Computed values

tetragonal WO₃ in #130
functional: HSE06
calculated bandgap: 2.37 eV
experiment: WO3 (P21/c): band gap = 2.7 eV

C5H4N2O4Zn in P21/c
functional: r2SCAN+rVV10
b-axis hole effective mass: 3.0 m₀
effective mass of holes along c*: 5.5 m₀
hole effective mass along a: 38 m₀

La₂Ru₂Sn₂C in #12
functional: r2SCAN
volume: 22.2 Å3/atom

Ba(OH)Cl·4H2O in P-1
functional: r2SCAN+rVV10
valence band DOS mass: 11 m₀
VB effective density of states at 300 K: 8.7e+20 cm⁻³
splitting of the top two valence bands: 0.01 eV

Na3Tl3MnCl8 in R-3m
functional: r2SCAN+U+rVV10
E_above_hull: 39 meV atom⁻¹
D_calc: 4.15 g cm⁻³
ΔHf (incl. SOC): -1.564 eV per atom

Zr₈C₃Sb₂N₃ in #164
functional: r2SCAN
electronic density of states N(EF) with SO coupling: 0.41 per eV per atom

La3BiO4Cl4 in Amm2
functional: r2SCAN shifted to the HSE06 gap
static refractive index n(0): 2.06
ion-clamped dielectric constant: 4.23
index of refraction at 589 nm: 2.10
long-wavelength Δn: 0.057
optical anisotropy Δn (589 nm): 0.060
V-number: 33

Sc₄RuIr₂Sn in #166
functional: r2SCAN
real relative permittivity (n² − k²) at 633 nm: -2.0
imaginary permittivity ε″ at 633 nm: 14